First-principles data

When the Ta-terminated rock-salt TaN(111) / MnP-type NiSi(010) junction (lower crystal first, 10:3 ratio of surface cells, max. strain 1.7%, 7° between close-packed directions of adjacent crystals) is calculated with r²SCAN (remark: this method missed its lab check; an idealized interface; a lower structure may exist), the work of adhesion (between the lower TaN and the upper NiSi) is 4.23 J/m².
When an In atom (bonded to 5 O; 3.24 Å from the defect) at an O vacancy holding one H (charge +1; as H on metal; the missing O was bonded to 1 In and 2 Ga; nearest metals Ga at 1.8 Å, Ga at 2.0 Å, In at 2.5 Å, In at 3.2 Å and Zn at 3.2 Å) in amorphous InGaZnO4 (cooled at 270 K/ps) is calculated with LAK on r2SCAN geometries (remark: such values missed their lab check, which had only other elements; a learned potential made the glass; includes a lasting rearrangement of the glass), the quadrupole coupling C_Q of ¹¹⁵In is 306 MHz.
We ran LAK on CaAgBi [P6$_{3}$/mmc, No. 194] (crystal structure from r2SCAN) (remark: without dispersion, so weakly bound layers or chains may lie too far apart; its Fermi surface is small, so slight doping could change this greatly) and found that its product ρλ of resistivity and mean free path (constant mean free path, along a) is 438 ×10⁻¹⁶ Ω m², its product ρλ of resistivity and mean free path (constant mean free path, along c) is 1250 ×10⁻¹⁶ Ω m² and its product ρλ of resistivity and mean free path (constant mean free path, from the conductivity's mean over directions) is 559 ×10⁻¹⁶ Ω m².
We ran r2SCAN-D4//ωB97X-D3(BJ) on the gas-phase dissociative ionization e⁻ + Ir(MeCp)(chd) → Ir(chd) + MeCp⁺ + 2 e⁻ (chd: 1,3-cyclohexadiene) (remark: not checked against measurements; a ground state's spin is unsure) and found that its thermochemical threshold energy at 0 K is 13.03 eV.
When interstitial oxygen in amorphous indium zinc oxide (In:Zn = 1:3) (at a site where it rests at charge 0 as a peroxide ion, with O bonded to Zn at 2.12 Å, In at 2.16 Å, and O bonded to Zn at 1.99 Å, Zn at 2.04 Å, Zn at 2.13 Å) is calculated with DD-PBE0 (remark: a learned potential made the glass; not checked against measurements, and a related check on crystals missed; a single hole may be bound too weakly; one site in one model), the effective correlation energy U is -0.52 eV.
When Al$_{0.67}$Sc$_{0.33}$N (wurtzite), Hf content 18.8% of cation sites, compensating cation vacancies 6.25% of cation sites (no applied stress, one SQS realization with cell contents Al$_{20}$Sc$_{16}$Hf$_{9}$N$_{48}$) is calculated with HSE06 (remark: the same calculation in r2SCAN+rVV10 missed its lab check), the optical permittivity perpendicular to c is 5.25 and the optical permittivity along c is 5.74.
We ran a collision-limit estimate on CCSD(T)//PBE0-D3(BJ) on the gas-phase reaction AlMe2(NMe2) → AlMe2 + NMe2 (remark: not checked against measurements) and found that its log10 of an upper bound on the high-pressure rate constant in s⁻¹ (200 °C) is -24.9, its log10 of an upper bound on the high-pressure rate constant in s⁻¹ (300 °C) is -17.2 and its log10 of an upper bound on the high-pressure rate constant in s⁻¹ (400 °C) is -11.8.
When the reaction Rh(cyclo[CH2CH2CHCHCH2CHCHCH])(Cp)* → Rh(Cp)* + cyclo[CH2CH2CHCHCH2CHCHCH]* on Rh(111) is calculated with harmonic transition-state theory on r2SCAN+rVV10//rev-vdW-DF2 (remark: the same calculation in rev-vdW-DF2 missed its lab check on barriers; close to its periodic image, so may depend on the cell's size; DFT didn't follow the whole path; the saddle is mainly another motion than the bond's breaking; the slab's lower magnetic state isn't used), the log10 of the backward rate constant in s⁻¹ (300 °C, per site at unit coverages) is 1.1.
When the dissociation of adsorbed SiHF into adsorbed SiF and H on Ir(111) is calculated with r2SCAN+rVV10//rev-vdW-DF2 (remark: not checked against measurements), the reaction energy (each species adsorbed separately) is -1.02 eV.
When atomic H adsorbed on Si(111), with one H on each top Si atom (coverage 0.87 per nm²) is calculated with RPBE-D3//r2SCAN+rVV10 (remark: not checked against measurements; at best metastable, as a reacted form is lower in r2SCAN+rVV10; a bond of the surface opens), the adsorption energy (negative if bound) is -0.81 eV and the adsorption energy (against half a free H2 molecule) is 1.48 eV.
When slip by 1/3[1-100] on (0001) in Os [P63/mmc] (under 3% compressive strain along the plane's normal, counting the work against that constant stress) is calculated with PBEsol on r2SCAN geometries (remark: not checked against measurements), the unstable stacking fault energy (relaxed only along the normal) is 1686 mJ/m² and the fault energy after the whole slip (relaxed only along the normal) is 1002 mJ/m².
When the N$_{\mathrm{Te}}$ defect in trigonal Te (using elemental reference phases for the atomic chemical potentials) is calculated with r2SCAN+rVV10 with HSE06 band edges (remark: an unsure finite-size correction; not checked against measurements), the formation energy with Fermi level in mid gap is 2.75 eV and the most stable charge with Fermi level in mid gap is -1 e.